DFT results

We ran PBE0-D3(BJ) on the gas-phase reaction RuCpH(CO)2 → RuH(CO)2 + Cp and found that its smallest Ru-C interatomic distance to the leaving ligand in the reactant is 2.256 Å, its longest ruthenium-carbon distance to the departing ligand in the reactant is 2.273 Å, its total WMBO to the leaving ligand is 1.09, its net Bader charge on the leaving group in the reactant is -0.21 e and its ΔE_elec for dissociation into unrelaxed fragments is 514 kJ mol⁻¹.
When the gas-phase reaction Ru(PhEt)(chd) → Ru(PhEt) + chd (PhEt: ethylbenzene, chd: 1,3-cyclohexadiene) is calculated with PBE0-D3(BJ), the smallest Ru-C interatomic distance to the leaving ligand in the reactant is 2.118 Å, the longest ruthenium-carbon distance to the departing ligand in the reactant is 2.153 Å, the total WMBO to the leaving ligand is 1.97, the net Bader charge on the leaving group in the reactant is -0.42 e and the ΔE_elec for dissociation into unrelaxed fragments is 547 kJ mol⁻¹.